Computed values

## AgAl6 (101) surface [No. 139], 8.6 Å film
DFT-r2SCAN results
surface energy per unit area: 1.05 J/m^2

## NiAs-type NbS (10-10) surface, 8.5 Å film
DFT-PBEsol results
surface energy per unit area: 1.17 J/m^2

## BaCaPt2Ga2 [P-3m1], (11-20) surface, 4.4 Å film
r²SCAN+D3(BJ) results
surface energy per unit area: 0.93 J/m^2

## Ag4BaSb2 (100) surface [No. 136], 12.7 Å film
MACE-MPA-0 (machine-learned potential) results
surface energy per unit area: 0.47 J/m^2

## CoNi2Si5V (010) surface [No. 44], 7.6 Å film
DFT (LDA) results
remark: doubtful: it includes the strain energy of another functional's geometry
surface energy per unit area: 2.00 J/m^2

## TiRhSi [Pnma], (100) surface, 6.2 Å film
DFT-HSE06 results
remark: doubtful: it includes the strain energy of another functional's geometry
surface energy per unit area: 2.45 J/m^2

## GeO4V (110) surface [No. 109], 6.6 Å film
DFT-PBEsol results
surface energy per unit area: 0.91 J/m^2

## BaPdSr2 (001) surface [No. 63], 20.7 Å film
DFT-HSE06 results
remark: doubtful: it includes the strain energy of another functional's geometry
surface energy per unit area: 0.33 J/m^2

## Mo6Ti (100) surface [No. 69], 7.8 Å film
PET-OMat-S (machine-learned potential) results
surface energy per unit area: 2.99 J/m^2

## AlGaSSe2 (010) surface [No. 9], 17.2 Å film
DFT-r2SCAN results
surface energy per unit area: 0.38 J/m^2

## Sc5NiAg4 [P4/mmm], (110) surface, 4.6 Å film
DFT (LDA) results
remark: doubtful: it includes the strain energy of another functional's geometry
surface energy per unit area: 1.44 J/m^2

## InMgNi2 (10-10) surface [No. 194], 7.4 Å film
PET-OMat-S (machine-learned potential) results
surface energy per unit area: 1.51 J/m^2

## Hf2N (001) surface [No. 58], 8.0 Å film
DFT-r2SCAN results
surface energy per unit area: 2.54 J/m^2

## Ag4Cu (001) surface [No. 63], 6.0 Å film
DFT-r2SCAN results
surface energy per unit area: 1.08 J/m^2

## GaPtSi (100) surface [No. 129], 10.2 Å film
r²SCAN+rVV10 results
surface energy per unit area: 1.45 J/m^2

## AlAu2CaGa (100) surface [No. 119], 8.3 Å film
r²SCAN+SOC results
remark: doubtful: it includes the strain energy of another functional's geometry
surface energy per unit area: 1.04 J/m^2

## hexagonal NTa2 (10-11) surface [No. 162], 6.7 Å film
DFT-PBEsol results
surface energy per unit area: 3.16 J/m^2

## InAlAsSb [Pmn21], (110) surface, 3.7 Å film
DFT-r2SCAN results
surface energy per unit area: 0.45 J/m^2

## TaCu5 [P4/mmm], (110) surface, 3.8 Å film
DFT (LDA) results
remark: doubtful: it includes the strain energy of another functional's geometry
surface energy per unit area: 2.48 J/m^2

## GeHfNi (010) surface [No. 62], 5.7 Å film
r²SCAN+rVV10 results
surface energy per unit area: 2.57 J/m^2

## ordered Hg0.5Zn0.5S (010) surface [No. 26], 20.7 Å film
SevenNet-l3i5 (machine-learned potential) results
surface energy per unit area: 0.19 J/m^2

## TiAg2Al [P4/mmm], (110) surface, 6.3 Å film
DFT-HSE06 results
remark: doubtful: it includes the strain energy of another functional's geometry
surface energy per unit area: 1.19 J/m^2

## BiCuF2S (100) surface [No. 63], 3.8 Å film
DFT-PBEsol results
surface energy per unit area: 0.22 J/m^2

## Al4CuRu (101) surface [No. 125], 11.7 Å film
DFT-PBEsol results
surface energy per unit area: 1.55 J/m^2

## CrB-type ScSi (100) surface, 4.0 Å film
PET-MAD-S 1.6 (machine-learned potential) results
surface energy per unit area: 1.89 J/m^2

## VPt7 [I4/mmm], (100) surface, 7.8 Å film
DFT (LDA) results
remark: doubtful: it includes the strain energy of another functional's geometry
surface energy per unit area: 2.78 J/m^2

## AlB2-type B2V (10-11) surface, 11.7 Å film
DFT-r2SCAN results
surface energy per unit area: 2.15 J/m^2

## wurtzite BrLi (10-10) surface [No. 186], 7.2 Å film
r²SCAN+rVV10 results
remark: doubtful: it includes the strain energy of another functional's geometry
surface energy per unit area: 0.26 J/m^2

## MoTa5 (010) surface [No. 65], 20.8 Å film
DFT (LDA) results
remark: doubtful: it includes the strain energy of another functional's geometry
surface energy per unit area: 2.76 J/m^2

## Ba2Cu4Zn5 (100) surface [No. 12], 10.2 Å film
rev-vdW-DF2 results
remark: doubtful: it includes the strain energy of another functional's geometry
surface energy per unit area: 1.04 J/m^2

## Ti3Nb2C4 [C2/m], (001) surface, 6.5 Å film
r²SCAN+SOC results
remark: doubtful: it includes the strain energy of another functional's geometry
surface energy per unit area: 2.54 J/m^2

## Au3InSc4 (11-20) surface [No. 166], 7.2 Å film
DFT-PBEsol results
surface energy per unit area: 1.21 J/m^2